- the gas-phase dissociation Nb(vinyl)F4 → NbF4 + C2H3: CCSD(T)//ωB97X-D3(BJ) (remark: not checked against measurements) dissociation energy at 0 K 2.77 eV
- GaN(0001) with an overlayer of Al2O3, Al atom (bonded to 1 H at 1.62 Å and 4 O at 1.86 to 1.91 Å; bonded to the added H; 4.3 Å into the amorphous Al2O3 from the interface at the Ga face (0001) of GaN) at interstitial H (charge -1; 5.2 Å into the amorphous Al2O3 from the interface at the Ga face (0001) of GaN) in a stack: HSE06 (remark: one small model of the interface; the glass has partly ordered; atoms move off their sites) ground-state intrinsic atomic orbital (IAO) charge on the aluminum atom 1.16 e